Relaxed structures from a DFT study of a C vacancy near the interface of SiO2 on the polar faces of 4H-SiC (model 3)

They can include metastable forms and reference structures, such as a clean host or a free molecule. Learned potentials proposed many of the starting structures, and made any amorphous part.

A periodic cell (C90H8O62Si119, charge +1, net moment 1 μB), relaxed in r2SCAN:
279
Lattice="11.0972 0 0 -0.4268 11.089 0 -0.2774 0.1456 26.3739" pbc="T T T"
C 4.104 4.48 0.601
C 3.253 7.473 0.588
C 8.018 0.779 0.662
C 5.014 1.516 0.694
C 10.119 2.999 0.722
C 7.122 3.755 0.667
C 1.141 5.199 0.74
C 6.289 6.696 0.743
C 5.489 9.636 0.665
C 0.024 0.035 0.755
C 1.945 2.159 0.783
C 9.282 5.953 0.778
C 0.317 8.154 0.78
C 8.483 8.967 0.796
C 2.4 10.393 0.852
Si 3.703 2.739 1.237
Si 9.757 1.252 1.262
Si 6.726 2.019 1.296
Si 0.712 3.479 1.339
Si 8.835 4.229 1.307
Si 5.832 4.968 1.289
Si 2.851 5.725 1.256
Si 8.007 7.187 1.315
Si 4.994 7.932 1.284
Si 7.154 10.175 1.348
Si 4.177 10.875 1.272
Si -0.12 6.435 1.35
Si 2.008 8.643 1.368
Si 10.203 9.424 1.369
Si 1.603 0.504 1.648
C 9.722 1.265 3.193
C 6.718 2.015 3.191
C 3.708 2.746 3.168
C 0.738 3.476 3.236
C 8.845 4.225 3.207
C 5.842 4.97 3.184
C 2.87 5.72 3.176
C -0.11 6.44 3.239
C 7.989 7.198 3.207
C 4.99 7.935 3.187
C 10.123 9.393 3.249
C 7.145 10.154 3.224
C 4.157 10.882 3.193
C 2.016 8.651 3.278
C 1.593 0.489 3.469
Si 6.293 0.294 3.836
Si 8.432 2.5 3.827
Si 5.429 3.248 3.814
Si 2.45 3.992 3.826
Si 7.561 5.46 3.822
Si 4.571 6.208 3.821
Si 9.694 7.66 3.845
Si 6.707 8.423 3.829
Si 3.732 9.168 3.845
Si 8.853 10.645 3.838
Si 3.34 1.036 3.889
Si 0.301 1.771 3.914
Si 10.556 4.717 3.853
Si 1.595 6.928 3.864
Si 0.686 9.815 3.941
C 6.32 0.298 5.732
C 8.452 2.506 5.729
C 5.455 3.264 5.716
C 2.464 4.016 5.733
C 10.581 4.726 5.75
C 7.578 5.47 5.722
C 4.584 6.224 5.722
C 9.707 7.663 5.738
C 6.718 8.428 5.728
C 3.741 9.2 5.741
C 8.885 10.647 5.732
C 3.373 1.072 5.773
C 0.345 1.75 5.796
C 1.595 6.997 5.761
Si 6.737 2.028 6.349
Si 5.871 4.988 6.347
Si 10.108 9.375 6.336
Si 9.726 1.28 6.387
Si 3.762 2.804 6.377
Si 0.773 3.508 6.395
Si 8.868 4.24 6.355
Si 2.891 5.741 6.381
Si -0.097 6.455 6.39
Si 7.993 7.188 6.36
Si 5.016 7.935 6.37
Si 2.083 8.704 6.428
Si 7.161 10.143 6.364
Si 4.199 10.911 6.39
Si 1.706 0.605 6.475
C 6.734 2.026 8.229
C 8.881 4.252 8.234
C 5.873 4.996 8.232
C 8.024 7.208 8.239
C 10.194 9.433 8.235
C 7.174 10.147 8.245
C 1.631 0.575 8.334
C 9.73 1.283 8.255
C 3.748 2.788 8.255
C 0.773 3.52 8.277
C 2.889 5.738 8.265
C -0.083 6.48 8.273
C 5.018 7.944 8.253
C 2.037 8.702 8.293
C 4.179 10.902 8.265
Si 7.166 3.761 8.839
Si -0.091 0.07 8.927
Si 8.02 0.79 8.865
Si 5.019 1.55 8.881
Si 2.06 2.311 8.943
Si 10.156 3.01 8.88
Si 4.166 4.504 8.897
Si 1.188 5.248 8.92
Si 9.307 5.982 8.883
Si 6.318 6.72 8.871
Si 3.321 7.446 8.923
Si 0.34 8.198 8.941
Si 8.461 8.922 8.894
Si 5.461 9.666 8.888
Si 2.481 10.42 8.938
C 8.014 0.779 10.732
C 7.171 3.764 10.699
C 6.329 6.726 10.744
C -0.1 0.071 10.832
C 5.006 1.546 10.76
C 2.059 2.304 10.84
C 10.159 3 10.755
C 4.157 4.503 10.785
C 1.185 5.252 10.814
C 9.328 5.991 10.763
C 3.308 7.447 10.828
C 8.478 8.917 10.811
C 5.457 9.659 10.767
C 2.471 10.416 10.819
C 0.347 8.221 10.856
Si 6.734 2.032 11.292
Si 8.889 4.254 11.316
Si 5.887 4.996 11.315
Si 1.619 0.571 11.448
Si 9.678 1.3 11.431
Si 0.748 3.528 11.425
Si 8.037 7.17 11.434
Si 5.035 7.93 11.396
Si 7.171 10.148 11.386
Si 4.188 10.902 11.403
Si 3.775 2.793 11.484
Si 2.881 5.713 11.484
Si -0.077 6.489 11.469
Si 2.061 8.708 11.501
Si 10.164 9.448 11.517
C 6.729 2.01 13.099
C 8.917 4.267 13.134
C 5.869 5 13.129
C 1.618 0.602 13.326
C 0.719 3.533 13.299
C 5.038 7.894 13.266
C 7.155 10.12 13.258
C 4.204 10.896 13.28
C 9.626 1.311 13.352
C 2.875 5.691 13.439
C -0.052 6.501 13.384
C 8.04 7.126 13.359
C 2.091 8.735 13.431
C 3.805 2.796 13.458
C 10.167 9.473 13.475
Si 6.338 0.344 13.778
Si 6.751 8.364 13.848
Si 3.374 1.037 13.928
Si 0.251 1.808 13.85
Si 8.297 2.667 13.867
Si 5.662 3.314 13.901
Si 10.522 4.773 13.895
Si 7.549 5.279 13.887
Si 4.644 6.152 13.872
Si 1.661 7.01 14.044
Si 9.726 7.698 14.02
Si 3.867 9.174 13.972
Si 8.791 10.672 14.003
Si 2.398 3.928 14.054
Si 0.818 10.007 14.074
C 7.179 3.743 15.116
O 6.462 0.561 15.392
O 3.433 0.851 15.548
O 0.099 1.877 15.46
O 10.211 4.839 15.521
O 4.863 5.948 15.48
H 9.709 7.668 15.502
O 6.712 8.26 15.471
O 4.236 9.152 15.601
O 8.47 10.685 15.634
O 2.057 3.648 15.683
O 1.782 7.21 15.677
O 1.022 10.255 15.717
H 7.185 3.738 16.201
Si 1.02 2.657 16.533
Si 5.558 8.75 16.503
Si 7.123 11.108 16.462
Si 2.408 0.175 16.605
Si 10.512 4.89 17.11
Si 4.717 6.049 17.081
Si 1.869 6.762 17.234
O 1.714 1.456 17.344
O 6.311 9.955 17.285
O 7.923 1.207 17.469
O 0.004 3.437 17.519
O 0.591 5.881 17.497
O 3.181 5.873 17.49
O 5.218 7.537 17.512
O 5.519 4.861 17.799
O 2.732 10.531 17.816
O 9.319 5.497 18.026
O 1.834 7.858 18.421
Si 7.612 1.665 18.967
O 7.046 3.176 19.014
Si 5.731 4.097 19.208
Si 9.624 6.271 19.449
O 10.509 7.647 19.424
Si 2.586 10.528 19.431
O 4.471 3.167 19.622
O 6.542 0.673 19.691
Si 0.91 8.22 19.717
O 9.006 1.605 19.789
O 1.159 9.831 19.838
O 3.836 9.609 19.924
O 8.176 6.677 20.018
O 3.073 0.933 20.067
O 5.981 5.211 20.349
O 10.417 5.169 20.356
O 5.877 7.865 20.517
Si 3.856 2.176 20.76
Si 6.77 6.549 20.792
Si 4.776 8.929 21.048
O 1.357 7.617 21.166
Si 6.286 0.593 21.303
Si 9.058 1.688 21.395
O 5.039 1.545 21.674
O 2.929 3.044 21.754
O 9.404 3.188 21.841
Si 10.354 4.49 21.819
O 5.58 10.154 21.763
O 10.14 0.665 22.014
O 7.614 1.217 21.993
O 2.794 5.692 22.099
O 3.811 8.125 22.059
Si 2.464 7.269 22.293
O 0.692 4.129 22.44
O 7.105 6.384 22.375
Si 2.293 4.244 22.618
O 9.65 5.565 22.782
O 8.732 9.635 23.248
Si 8.257 5.992 23.427
Si 9.499 11.053 23.443
O 1.999 7.588 23.857
O -0.134 11.003 24.128
O 2.694 4.174 24.208
O 8.658 7.272 24.315
Si 8.046 8.735 24.405
O 9.029 0.824 24.472
O 7.771 4.903 24.494
O 6.439 8.61 24.515
O 5.271 4.132 24.606
O 7.131 2.422 24.658
O 3.942 9.105 24.687
O 5.949 11.097 24.662
O 4.061 6.398 24.767
Si 3.148 7.724 25.041
Si 3.902 4.811 25.1
Si 7.585 0.984 25.177
Si 6.752 3.873 25.182
Si 5.371 9.667 25.177
Si 0.816 0.372 25.573
O 1.364 1.939 25.739
O 8.526 9.436 25.778
O 1.733 10.521 25.803
H 4.741 1.65 25.969
H 9.883 3.172 25.998
H 0.813 5.328 26.014
H 6.024 6.841 26.021
H 9.043 6.111 26.063
H 0.055 8.307 26.056

A periodic cell (C90H8O62Si119, charge +2), relaxed in r2SCAN:
279
Lattice="11.0972 0 0 -0.4268 11.089 0 -0.2774 0.1456 26.3739" pbc="T T T"
C 4.12 4.492 0.594
C 3.275 7.481 0.579
C 0.041 0.05 0.749
C 8.032 0.787 0.658
C 5.028 1.525 0.686
C 10.129 3.009 0.714
C 7.132 3.763 0.662
C 1.153 5.217 0.731
C 6.31 6.707 0.748
C 5.507 9.646 0.666
C 1.96 2.18 0.759
C 9.294 5.964 0.779
C 0.333 8.167 0.785
C 8.507 8.977 0.818
C 2.417 10.407 0.843
Si 3.719 2.753 1.218
Si 2.866 5.734 1.242
Si 9.766 1.262 1.251
Si 6.738 2.028 1.286
Si 0.722 3.496 1.318
Si 8.842 4.238 1.298
Si 5.846 4.977 1.282
Si -0.109 6.447 1.344
Si 8.025 7.197 1.325
Si 5.012 7.94 1.277
Si 2.032 8.65 1.344
Si 7.171 10.186 1.347
Si 4.195 10.884 1.261
Si 10.232 9.444 1.379
Si 1.622 0.532 1.617
C 9.727 1.274 3.19
C 6.725 2.02 3.186
C 3.72 2.757 3.158
C 0.744 3.493 3.22
C 8.851 4.233 3.202
C 5.855 4.978 3.182
C 2.882 5.725 3.166
C -0.101 6.452 3.239
C 8.012 7.212 3.22
C 5.008 7.939 3.186
C 7.165 10.161 3.229
C 4.17 10.888 3.189
C 2.044 8.654 3.267
C 10.173 9.417 3.3
C 1.612 0.53 3.437
Si 6.304 0.301 3.832
Si 8.433 2.51 3.822
Si 5.437 3.255 3.804
Si 2.457 3.998 3.811
Si 10.557 4.728 3.844
Si 7.571 5.469 3.821
Si 4.582 6.212 3.814
Si 1.605 6.924 3.848
Si 6.721 8.43 3.83
Si 3.755 9.17 3.837
Si 3.356 1.05 3.866
Si 0.299 1.796 3.886
Si 9.717 7.676 3.858
Si 0.771 9.867 3.867
Si 8.869 10.658 3.85
C 6.303 0.296 5.731
C 8.435 2.511 5.726
C 5.441 3.254 5.71
C 2.457 4.003 5.722
C 10.567 4.735 5.744
C 7.577 5.474 5.723
C 4.582 6.218 5.718
C 1.594 6.954 5.746
C 6.716 8.43 5.731
C 3.729 9.188 5.737
C 8.879 10.655 5.748
C 3.332 1.039 5.76
C 0.31 1.78 5.772
C 9.725 7.69 5.755
Si 5.865 4.983 6.347
Si 1.644 0.695 6.446
Si 9.699 1.295 6.394
Si 6.723 2.025 6.351
Si 3.749 2.795 6.373
Si 0.758 3.533 6.391
Si 8.857 4.241 6.358
Si 2.897 5.716 6.378
Si -0.103 6.45 6.399
Si 7.986 7.19 6.371
Si 5.017 7.924 6.373
Si 2.107 8.601 6.42
Si 10.022 9.379 6.441
Si 7.139 10.144 6.375
Si 4.184 10.898 6.393
C 6.719 2.02 8.227
C 3.732 2.775 8.246
C 8.868 4.248 8.234
C 5.86 4.987 8.229
C 8.011 7.203 8.245
C 1.599 0.54 8.284
C 9.712 1.282 8.256
C 0.758 3.514 8.27
C 2.878 5.726 8.259
C -0.095 6.473 8.275
C 5.006 7.936 8.252
C 2.015 8.692 8.272
C 10.161 9.425 8.284
C 7.157 10.142 8.252
C 4.163 10.894 8.26
Si 7.152 3.754 8.843
Si 10.976 0.068 8.942
Si 8.002 0.787 8.873
Si 5.006 1.542 8.882
Si 2.044 2.304 8.93
Si 10.139 3.008 8.886
Si 4.154 4.493 8.898
Si 1.177 5.24 8.925
Si 9.293 5.975 8.892
Si 6.303 6.709 8.877
Si 3.312 7.432 8.924
Si 8.425 8.911 8.928
Si 5.444 9.658 8.895
Si 2.468 10.407 8.925
Si 0.323 8.184 8.956
C 7.999 0.772 10.736
C 7.156 3.757 10.699
C 6.313 6.717 10.746
C 10.979 0.066 10.835
C 4.991 1.538 10.755
C 2.04 2.288 10.823
C 10.143 2.994 10.755
C 4.141 4.493 10.781
C 1.171 5.243 10.813
C 9.313 5.984 10.768
C 3.29 7.44 10.823
C 8.456 8.908 10.828
C 5.44 9.652 10.768
C 2.451 10.408 10.803
C 0.332 8.212 10.86
Si 6.718 2.025 11.296
Si 8.873 4.247 11.322
Si 5.871 4.987 11.32
Si 1.602 0.561 11.45
Si 9.661 1.296 11.441
Si 0.731 3.518 11.424
Si 8.019 7.159 11.449
Si 5.019 7.922 11.401
Si 7.151 10.142 11.398
Si 4.17 10.895 11.402
Si 3.759 2.782 11.481
Si 2.867 5.704 11.487
Si -0.092 6.478 11.478
Si 2.045 8.701 11.502
Si 10.147 9.44 11.528
C 6.712 2.003 13.1
C 8.9 4.259 13.137
C 5.853 4.992 13.13
C 1.602 0.595 13.322
C 0.705 3.524 13.294
C 5.021 7.886 13.266
C 7.137 10.113 13.263
C 4.186 10.889 13.275
C 9.61 1.304 13.356
C 3.787 2.788 13.448
C 2.861 5.684 13.434
C -0.066 6.493 13.389
C 8.023 7.117 13.367
C 2.076 8.73 13.424
C 10.152 9.466 13.478
Si 6.32 0.338 13.783
Si 3.357 1.03 13.927
Si 0.235 1.802 13.854
Si 8.279 2.66 13.873
Si 5.644 3.307 13.902
Si 10.506 4.763 13.899
Si 7.532 5.27 13.894
Si 4.628 6.144 13.878
Si 6.733 8.357 13.857
Si 1.65 7.005 14.046
Si 9.711 7.69 14.028
Si 3.85 9.168 13.973
Si 8.773 10.665 14.01
Si 2.384 3.921 14.051
Si 0.804 10 14.078
C 7.159 3.734 15.118
O 6.445 0.557 15.393
O 3.421 0.848 15.544
O 0.087 1.877 15.462
O 10.187 4.821 15.519
O 4.85 5.936 15.482
H 9.697 7.662 15.508
O 6.69 8.252 15.477
O 4.22 9.155 15.597
O 8.451 10.676 15.637
O 2.047 3.642 15.676
O 1.793 7.217 15.671
O 1.013 10.251 15.715
H 7.164 3.729 16.204
Si 1.012 2.655 16.536
Si 5.536 8.748 16.508
Si 7.105 11.104 16.468
Si 2.401 0.171 16.608
Si 10.497 4.889 17.11
Si 4.698 6.04 17.086
Si 1.862 6.762 17.231
O 1.705 1.452 17.343
O 6.29 9.952 17.287
O 7.91 1.206 17.466
O 0.006 3.444 17.521
O 0.563 5.904 17.464
O 3.16 5.852 17.482
O 5.183 7.535 17.512
O 5.511 4.866 17.811
O 2.729 10.53 17.816
O 9.308 5.491 18.031
O 1.837 7.852 18.421
Si 7.606 1.666 18.965
O 7.041 3.177 19.011
Si 5.73 4.1 19.219
O 10.511 7.645 19.421
Si 2.586 10.529 19.433
Si 9.623 6.271 19.45
O 4.471 3.171 19.637
O 6.54 0.673 19.693
Si 0.91 8.219 19.715
O 9.004 1.607 19.782
O 1.159 9.829 19.837
O 3.837 9.613 19.924
O 8.18 6.682 20.025
O 3.073 0.935 20.068
O 5.992 5.209 20.363
O 10.421 5.169 20.354
O 5.875 7.866 20.505
Si 3.858 2.173 20.768
Si 6.773 6.556 20.794
Si 4.78 8.93 21.043
O 1.358 7.617 21.166
Si 6.289 0.59 21.305
Si 9.059 1.688 21.387
O 5.041 1.54 21.681
O 2.932 3.036 21.77
O 9.406 3.186 21.839
Si 10.355 4.488 21.815
O 5.586 10.15 21.766
O 10.146 0.667 22.003
O 7.621 1.21 21.995
O 2.799 5.69 22.096
O 3.818 8.123 22.057
Si 2.471 7.268 22.284
O 0.692 4.131 22.443
O 7.108 6.412 22.381
Si 2.292 4.244 22.616
O 9.648 5.559 22.78
O 8.756 9.635 23.261
Si 8.263 6.006 23.422
Si 9.515 11.058 23.43
O 2.018 7.586 23.857
O -0.114 11.011 24.113
O 2.692 4.189 24.212
O 8.687 7.275 24.321
Si 8.083 8.738 24.422
O 9.053 0.819 24.479
O 7.761 4.934 24.502
O 6.476 8.623 24.545
O 5.273 4.109 24.604
O 7.169 2.437 24.653
O 3.968 9.111 24.684
O 5.962 11.112 24.662
O 4.095 6.402 24.765
Si 3.175 7.726 25.023
Si 3.914 4.815 25.086
Si 7.605 0.994 25.166
Si 6.761 3.881 25.173
Si 5.394 9.678 25.173
Si 0.83 0.384 25.552
O 1.375 1.953 25.721
O 8.577 9.427 25.804
O 1.749 10.534 25.796
H 4.757 1.655 25.96
H 9.884 3.179 25.989
H 0.82 5.353 26.005
H 6.055 6.853 26.026
H 9.046 6.128 26.063
H 0.056 8.325 26.06

A periodic cell (C90H8O62Si119, charge -2), relaxed in r2SCAN:
279
Lattice="11.0972 0 0 -0.4268 11.089 0 -0.2774 0.1456 26.3739" pbc="T T T"
C 4.117 4.482 0.599
C 3.265 7.482 0.592
C 8.028 0.784 0.68
C 5.022 1.516 0.703
C 10.128 3.001 0.738
C 7.134 3.759 0.674
C 1.149 5.21 0.745
C 6.315 6.703 0.748
C 5.507 9.639 0.679
C 0.034 0.034 0.811
C 1.95 2.15 0.818
C 9.299 5.962 0.791
C 0.335 8.177 0.846
C 8.533 8.983 0.862
C 2.408 10.39 0.89
Si 9.772 1.254 1.306
Si 6.728 2.021 1.318
Si 3.706 2.735 1.258
Si 8.851 4.239 1.328
Si 5.846 4.978 1.304
Si 2.86 5.733 1.268
Si 5.01 7.931 1.302
Si 4.176 10.877 1.304
Si 0.724 3.488 1.359
Si -0.104 6.456 1.384
Si 8.033 7.2 1.356
Si 7.174 10.176 1.384
Si 2.024 8.65 1.47
Si 10.257 9.441 1.54
Si 1.611 0.487 1.739
C 9.717 1.28 3.213
C 6.719 2.022 3.201
C 3.724 2.757 3.17
C 0.735 3.508 3.238
C 8.847 4.237 3.216
C 5.855 4.975 3.187
C 2.887 5.705 3.169
C 8.013 7.206 3.23
C 5.027 7.931 3.188
C 7.146 10.166 3.243
C 4.16 10.887 3.201
C -0.103 6.458 3.253
C 2.07 8.627 3.306
C 10.179 9.434 3.402
C 1.595 0.522 3.532
Si 6.282 0.296 3.849
Si 8.432 2.51 3.839
Si 5.428 3.256 3.82
Si 2.455 3.993 3.826
Si 7.569 5.476 3.835
Si 4.577 6.214 3.819
Si 6.725 8.427 3.843
Si 3.735 9.151 3.849
Si 3.328 1.046 3.904
Si 0.308 1.8 3.926
Si 10.56 4.748 3.864
Si 1.62 6.944 3.86
Si 9.722 7.704 3.895
Si 8.864 10.648 3.89
Si 0.723 9.919 4.688
C 6.273 0.308 5.741
C 8.417 2.528 5.737
C 5.44 3.274 5.719
C 2.459 3.995 5.731
C 7.557 5.474 5.732
C 4.583 6.217 5.72
C 1.618 6.901 5.749
C 6.724 8.428 5.738
C 3.792 9.167 5.74
C 3.356 1.09 5.778
C 0.283 1.859 5.795
C 10.554 4.763 5.756
C 9.672 7.663 5.773
C 8.787 10.681 5.77
Si 2.021 8.694 6.236
Si 1.59 0.564 6.315
Si 6.708 2.031 6.339
Si 8.852 4.255 6.346
Si 5.857 4.99 6.337
Si 10.126 9.439 6.298
Si 9.696 1.298 6.372
Si 3.741 2.784 6.36
Si 0.74 3.541 6.374
Si 2.88 5.714 6.355
Si -0.104 6.485 6.368
Si 7.995 7.196 6.356
Si 5.019 7.94 6.351
Si 7.124 10.162 6.358
Si 4.15 10.899 6.364
C 6.707 2.03 8.23
C 8.859 4.261 8.236
C 5.851 4.997 8.234
C 7.997 7.211 8.249
C 5 7.943 8.249
C 2 8.711 8.214
C 1.587 0.568 8.269
C 9.7 1.295 8.255
C 3.725 2.79 8.25
C 0.749 3.535 8.272
C 2.873 5.735 8.256
C -0.101 6.489 8.27
C 10.14 9.441 8.255
C 7.135 10.152 8.254
C 4.148 10.902 8.256
Si 7.995 0.792 8.847
Si 7.144 3.765 8.824
Si 10.983 0.067 8.886
Si 4.988 1.546 8.855
Si 2.025 2.29 8.884
Si 10.136 3.016 8.86
Si 4.141 4.504 8.876
Si 1.169 5.258 8.894
Si 9.29 5.995 8.864
Si 6.294 6.725 8.857
Si 3.277 7.468 8.861
Si 0.317 8.223 8.885
Si 8.44 8.933 8.877
Si 5.427 9.668 8.867
Si 2.43 10.416 8.863
C 7.988 0.783 10.729
C 10.136 3.007 10.749
C 7.148 3.768 10.697
C 6.302 6.728 10.743
C 10.97 0.079 10.822
C 4.981 1.548 10.75
C 2.032 2.303 10.815
C 4.134 4.506 10.778
C 1.163 5.257 10.805
C 9.305 5.996 10.759
C 3.279 7.454 10.802
C 0.323 8.227 10.838
C 8.443 8.92 10.816
C 5.428 9.663 10.762
C 2.439 10.419 10.786
Si 6.708 2.033 11.272
Si 8.868 4.261 11.298
Si 5.862 4.999 11.297
Si 1.593 0.572 11.411
Si 9.656 1.304 11.405
Si 3.745 2.793 11.447
Si 0.729 3.53 11.394
Si 2.858 5.723 11.449
Si -0.098 6.499 11.439
Si 8.011 7.176 11.415
Si 5.004 7.933 11.368
Si 7.142 10.15 11.367
Si 4.153 10.902 11.369
Si 2.032 8.714 11.461
Si 10.138 9.452 11.483
C 6.704 2.014 13.089
C 8.895 4.272 13.128
C 5.846 5.003 13.12
C 1.595 0.604 13.309
C 9.602 1.315 13.344
C 0.698 3.535 13.286
C 5.013 7.898 13.254
C 7.127 10.126 13.254
C 4.177 10.899 13.265
C 3.78 2.799 13.443
C 2.854 5.696 13.428
C -0.074 6.507 13.373
C 8.016 7.129 13.354
C 2.067 8.738 13.417
C 10.143 9.477 13.467
Si 6.31 0.349 13.76
Si 0.229 1.81 13.826
Si 8.274 2.67 13.849
Si 4.621 6.156 13.85
Si 6.727 8.369 13.827
Si 3.348 1.041 13.902
Si 5.636 3.317 13.882
Si 10.504 4.779 13.871
Si 7.527 5.285 13.873
Si 3.839 9.177 13.947
Si 2.378 3.933 14.027
Si 1.638 7.013 14.021
Si 9.704 7.703 14.001
Si 0.794 10.009 14.05
Si 8.767 10.677 13.982
C 7.155 3.745 15.105
O 6.432 0.567 15.385
O 0.087 1.874 15.446
O 3.412 0.863 15.533
O 10.211 4.847 15.513
O 4.842 5.956 15.47
H 9.691 7.669 15.487
O 6.689 8.268 15.46
O 4.207 9.157 15.591
O 8.447 10.691 15.627
O 2.041 3.655 15.673
O 1.764 7.203 15.671
O 1.004 10.256 15.707
H 7.163 3.736 16.19
Si 7.098 11.112 16.442
Si 1.007 2.658 16.508
Si 5.532 8.758 16.479
Si 2.39 0.179 16.58
Si 10.511 4.891 17.094
Si 4.708 6.056 17.063
Si 1.863 6.759 17.22
O 1.697 1.457 17.333
O 6.285 9.961 17.274
O 7.906 1.197 17.471
O -0.006 3.435 17.507
O 0.59 5.874 17.512
O 3.176 5.874 17.492
O 5.201 7.545 17.502
O 5.517 4.874 17.795
O 2.721 10.542 17.8
O 9.322 5.499 18.024
O 1.833 7.856 18.413
Si 7.611 1.663 18.968
O 7.056 3.182 19.009
Si 5.741 4.106 19.198
Si 9.635 6.266 19.447
O 10.518 7.647 19.428
Si 2.593 10.532 19.413
O 4.486 3.169 19.616
O 6.527 0.689 19.694
Si 0.923 8.218 19.719
O 9.002 1.583 19.797
O 1.169 9.832 19.83
O 3.846 9.616 19.904
O 8.187 6.678 20.015
O 3.079 0.939 20.052
O 5.992 5.219 20.34
O 10.429 5.164 20.349
O 5.892 7.873 20.505
Si 3.855 2.185 20.753
Si 6.782 6.555 20.797
Si 4.783 8.932 21.035
O 1.369 7.626 21.168
Si 6.281 0.604 21.31
Si 9.064 1.673 21.41
O 5.028 1.55 21.675
O 2.92 3.061 21.726
O 5.582 10.16 21.747
O 9.421 3.181 21.821
Si 10.359 4.491 21.821
O 10.134 0.65 22.037
O 7.605 1.234 21.988
O 3.819 8.122 22.031
O 2.787 5.7 22.09
Si 2.472 7.279 22.313
O 0.698 4.136 22.44
O 7.109 6.385 22.372
Si 2.302 4.252 22.629
O 9.64 5.57 22.758
O 8.762 9.636 23.293
Si 8.257 5.994 23.441
Si 9.514 11.06 23.496
O 2.013 7.615 23.857
O 2.721 4.165 24.197
O -0.124 11.036 24.172
O 8.672 7.273 24.308
O 9.016 0.847 24.473
O 7.783 4.882 24.476
O 6.471 8.621 24.537
Si 8.079 8.742 24.467
O 5.289 4.157 24.595
O 7.115 2.419 24.661
O 4.046 6.398 24.741
O 3.975 9.096 24.673
O 5.962 11.093 24.663
Si 3.917 4.818 25.121
Si 3.158 7.736 25.078
Si 7.581 0.991 25.214
Si 6.757 3.871 25.206
Si 5.388 9.668 25.212
Si 0.82 0.369 25.649
O 1.362 1.939 25.766
O 8.575 9.423 25.83
O 1.736 10.517 25.837
H 4.745 1.647 25.978
H 9.889 3.166 26.014
H 0.811 5.352 26.02
H 6.06 6.843 26.027
H 9.061 6.122 26.078
H 0.048 8.386 26.126
